We ran revPBE on Mg1 O3 Zn2 (space group I4̄m2, #119) (+1.2% biaxial strain in the (001) plane) and found that its strain energy is 1.172 meV atom⁻¹ and its mean in-plane normal stress in the tension-positive convention is 1.198 GPa.
When SnSi3O8 (space group Cmmm) (+1% biaxial strain in the (001) plane) is calculated with rigid-ion Morse (force field), the strain energy is 2.541 meV atom⁻¹ and the mean in-plane normal stress in the tension-positive convention is 4.330 GPa.
We ran MEAM (force field) on gamma′-Ni3Al (space group Pm-3m) (+1.6% uniaxial strain along [001]) and found that its strain energy is 1.406 meV atom⁻¹ and its σ (uniaxial, tension positive) is 2.499 GPa.
When NbMo2Se4 (space group C2/m) (+3% uniaxial strain along [001], other dimensions held) is calculated with SevenNet-l3i5 (machine-learned potential), the strain energy is 4.791 meV atom⁻¹ and the σ (uniaxial, tension positive) is 2.350 GPa.
We ran PBE+D3(BJ) on Hf1 S8 Sn3 (space group P2/m, #10) (+1% biaxial strain in the (001) plane, other dimensions held) and found that its strain energy is 2.021 meV atom⁻¹ and its mean in-plane normal stress in the tension-positive convention is 1.508 GPa.
When Ba2Cu2PSb (space group P-6m2) (+1% biaxial strain in the (0001) plane) is calculated with PET-OMat-S (machine-learned potential), the strain energy is 1.639 meV atom⁻¹ and the mean in-plane normal stress in the tension-positive convention is 0.968 GPa.
We ran SevenNet-0 (machine-learned potential) on Ge4N4OS (space group Cm) (+2% uniaxial strain along [010]) and found that its strain energy is 2.291 meV atom⁻¹ and its σ (uniaxial, tension positive) is 2.469 GPa.
When α-cristobalite SiO2 (space group P41212) (+0.75% biaxial strain in the (001) plane) is calculated with DFT (PBEsol), the strain energy is -0.039 meV atom⁻¹ and the mean in-plane normal stress in the tension-positive convention is 0.393 GPa.
When zinc-blende InSb (space group F-43m) (+1% uniaxial strain along [001]) is calculated with PET-OMat-S (machine-learned potential), the strain energy is 0.353 meV atom⁻¹ and the σ (uniaxial, tension positive) is 0.278 GPa.
We ran DFT-LDA on Ge1 Sc2 Se1 Te3 (space group Imm2, #44) (+1.5% uniaxial strain along [010]) and found that its strain energy is 2.451 meV atom⁻¹ and its σ (uniaxial, tension positive) is 2.188 GPa.
When Cs3 I4 La3 Si2 (space group Cc, #9) (+1% biaxial strain in the (001) plane) is calculated with DFT (PBE), the strain energy is 0.821 meV atom⁻¹ and the mean in-plane normal stress in the tension-positive convention is 0.283 GPa.
When Co1 Ir1 Si2 (space group P2₁, #4) (+3.6% biaxial strain in the (001) plane, other dimensions held) is calculated with MACE-MPA-0+D3(BJ) (machine-learned potential), the strain energy is 55.07 meV atom⁻¹ and the mean in-plane normal stress in the tension-positive convention is 18.13 GPa.
When Li8 O1 S3 (space group Pm3̄m, #221) (+1.5% biaxial strain in the (001) plane) is calculated with PET-OMAD-S (machine-learned potential), the strain energy is 1.984 meV atom⁻¹ and the mean in-plane normal stress in the tension-positive convention is 1.560 GPa.
We ran rVV10 on ordered W₀.₅Mo₀.₅SeTe (space group P6̄m2, #187) (+1.5% uniaxial strain along [1-100]) and found that its strain energy is 2.153 meV atom⁻¹ and its σ (uniaxial, tension positive) is 1.905 GPa.
When C1 Ge3 Si2 (space group Imm2, #44) (+3% uniaxial strain along [001]) is calculated with SevenNet-0 (machine-learned potential) (remark: doubtful: it relaxed to a cell whose proportions differ from the given one's by over 8%), the strain energy is 2.986 meV atom⁻¹ and the σ (uniaxial, tension positive) is 1.808 GPa.
We ran DFT (PBEsol) on ScInN2 (space group P4/mmm) (+2% uniaxial strain along [001]) and found that its strain energy is 3.158 meV atom⁻¹ and its σ (uniaxial, tension positive) is 4.318 GPa.
When Cu2 O2 Sr1 (space group I4₁/amd, #141) (-0.8% biaxial strain in the (001) plane) is calculated with DFT (PBE), the strain energy is 0.642 meV atom⁻¹ and the mean in-plane normal stress in the tension-positive convention is -0.694 GPa.
We ran DFT (PBEsol) on Pb3ZrTi2O9 (space group Pmm2) (+1% biaxial strain in the (100) plane) and found that its strain energy is 1.178 meV atom⁻¹ and its mean in-plane normal stress in the tension-positive convention is 1.663 GPa.
We ran r²SCAN+D3(BJ) on selenium (space group P3₁21, #152) (-3% biaxial strain in the (0001) plane) (remark: doubtful: it relaxed to a cell whose proportions differ from the given one's by over 8%) and found that its strain energy is 5.121 meV atom⁻¹ and its mean in-plane normal stress in the tension-positive convention is -0.741 GPa.
We ran CHGNet 0.3.0 (machine-learned potential) on K3NaCr2O8 (space group P-3m1) (-2% biaxial strain in the (10-10) plane) and found that its strain energy is 1.692 meV atom⁻¹ and its mean in-plane normal stress in the tension-positive convention is -0.844 GPa.
We ran MACE-MPA-0 (machine-learned potential) on FeCoW2O8 (space group P2) (+3% biaxial strain in the (001) plane) and found that its strain energy is 12.09 meV atom⁻¹ and its mean in-plane normal stress in the tension-positive convention is 5.105 GPa.
When TiSiO4 (space group I41md) (-1.5% biaxial strain in the (100) plane) is calculated with rigid-ion Morse (force field), the strain energy is 7.824 meV atom⁻¹ and the mean in-plane normal stress in the tension-positive convention is -9.112 GPa.
We ran PET-OMat-S (machine-learned potential) on BaSr2Nb3O9 (space group P4/mmm) (+1.6% biaxial strain in the (110) plane) and found that its strain energy is 5.662 meV atom⁻¹ and its mean in-plane normal stress in the tension-positive convention is 4.054 GPa.
We ran PET-OMat-S+D3(BJ) (machine-learned potential) on Pt2 S3 Se3 Sn1 (space group P3m1, #156) (-0.75% uniaxial strain along [11-20]) (remark: doubtful: it relaxed to a cell whose proportions differ from the given one's by over 8%) and found that its strain energy is 0.478 meV atom⁻¹ and its σ (uniaxial, tension positive) is -0.991 GPa.